First-principles data

Al2 Mo4 O9 (P321) by r2SCAN+U → G-modulus 92 GPa, elastic modulus (E) 240 GPa
N2 V1 Zn1 (I4̄2d) by r²SCAN → G-modulus 58 GPa, elastic modulus (E) 157 GPa
O3-NaVO₂ by r2SCAN+U → G-modulus 83 GPa, elastic modulus (E) 205 GPa
Co7 Cr3 Ga6 (R3̄m) by r²SCAN → G-modulus 98 GPa, elastic modulus (E) 247 GPa
MnInF5 (Pbam) by r2SCAN+U → G-modulus 25 GPa, elastic modulus (E) 68 GPa
C3 Mn1 Th2 Y1 (P4/mmm) by r²SCAN → G-modulus 70 GPa, elastic modulus (E) 176 GPa
Co1 F5 Fe1 (P1̄) by r2SCAN+U → G-modulus 35 GPa, elastic modulus (E) 88 GPa
O35 Sr15 Tc4 Ti6 (Immm) by r²SCAN → G-modulus 89 GPa, elastic modulus (E) 224 GPa
Pd3 Te2 (Cmcm) by r²SCAN → G-modulus 28 GPa, elastic modulus (E) 77 GPa
NaBaInTeO6 (P-6c2) by r²SCAN → G-modulus 34 GPa, elastic modulus (E) 93 GPa
H2 Mn8 Ti7 Zn1 (Cmmm) by r²SCAN → G-modulus 40 GPa, elastic modulus (E) 102 GPa
Mo3 O10 Pa1 (P6mm) by r2SCAN+U → G-modulus 65 GPa, elastic modulus (E) 171 GPa
Ge2 N2 O1 (C2/m) by r²SCAN → G-modulus 132 GPa, elastic modulus (E) 329 GPa
Mo1 N2 Zn1 (P6₃/mmc) by r²SCAN → G-modulus 121 GPa, elastic modulus (E) 317 GPa
Fe9 Pd9 Pt8 (P4/m) by r²SCAN → G-modulus 73 GPa, elastic modulus (E) 196 GPa
Cu1 F4 Sr1 (I4/mcm) by r2SCAN+U → G-modulus 27 GPa, elastic modulus (E) 73 GPa
HfCoPd2 (P4/mmm) by PBEsol → G-modulus 103 GPa, elastic modulus (E) 265 GPa
PI₃ (phosphorus triiodide) (P6₃) by r²SCAN → G-modulus 3 GPa, elastic modulus (E) 8 GPa
Zr2Mn3Fe (Ama2) by r²SCAN → G-modulus 67 GPa, elastic modulus (E) 159 GPa
Ag1 As1 Ba1 (P6₃/mmc) by r2SCAN+rVV10 → G-modulus 34 GPa, elastic modulus (E) 85 GPa
HgGeTe2 (R-3m) by r2SCAN+rVV10 → G-modulus 18 GPa, elastic modulus (E) 49 GPa
Fe6Be27B4 (R-3m) by r²SCAN → G-modulus 162 GPa, elastic modulus (E) 363 GPa
Nb3S4 (P63mc) by r2SCAN+rVV10 → G-modulus 75 GPa, elastic modulus (E) 182 GPa
Cr₂P (dichromium phosphide) (Pnnm) by r²SCAN → G-modulus 78 GPa, elastic modulus (E) 182 GPa